DFT results

When Cu4Si2Te5Se (space group No. 1) is calculated with DFT (PBEsol), the ΔE_mix vs. Cc Cu2SiSe3 and Cc Cu2SiTe3 is 16.68 meV per atom.